According to HSE06, FeNi5Pt8In2 [Fmmm] (remark: doubtful: it includes the strain energy of another functional's geometry) has an energy of mixing from Fe3Pt4In and Ni3Pt4In in the Pmmm structure of -26.48 meV/atom.
At the OFR2 level, Fe3Ni3Pt8In2 [Fmm2] (remark: doubtful: it includes the strain energy of another functional's geometry) shows an energy of mixing from Fe3Pt4In and Ni3Pt4In in the Pmmm structure of -42.56 meV/atom.